Q: What does HSE06 give for a (110) slab of Fe2PtPd intermetallic (space group P4/mmm) (d_slab = 3.8 Å) (remark: doubtful: the run may have ended in a false, metastable or unconverged electronic or spin state)?
A: The work function is 4.67 eV.

Task: estimate the OFR2 result for Cr2Ni5Rh intermetallic (space group I4/mmm).
Answer: calculated band gap 0.00 eV

Task: estimate the r²SCAN+D3(BJ) result for a nanosheet of ZrTi2SnSe8 (zirconium titanium tin selenide) (space group P2/m) (thickness of 2 layers).
Answer: electron affinity 5.79 eV

Task: estimate the GGA-PBEsol result for Co substituting for Fe (site 1 of 4) in Nb3CrFe8 (space group Cm) (1 in 24) (remark: doubtful).
Answer: density of states within about 0.4 eV of the Fermi level 1.308 states/eV per atom, spin polarisation near the Fermi level -4.83 %, net spin moment of the cell 14.65 μB and largest spin moment on one atom 2.353 μB

Q: What does GGA-PBEsol give for a (110) slab of Ti2RuRh intermetallic (space group Fm-3m) (d_slab = 6.5 Å)?
A: The surface energy is 2.28 J/m².

Q: What does HSE06 give for Sc2Ir6B (space group Fm-3m) (remark: doubtful: it includes the strain energy of another functional's geometry)?
A: The energy of formation is -0.91 eV per atom.

Q: What does GGA-PBEsol give for a (11-20) slab of Co2AgCu intermetallic (space group R3m) (d_slab = 6.5 Å)?
A: The surface energy is 1.77 J/m².

Q: What does HISS give for Au at the Ni position (site 3 of 3) in CrNi7 intermetallic (space group P-6m2) (1 out of 21)?
A: The density of states within about 0.4 eV of the Fermi level is 0.255 states/eV per atom, the spin polarisation near the Fermi level is 0.24 % and the largest spin moment on one atom is 3.539 μB.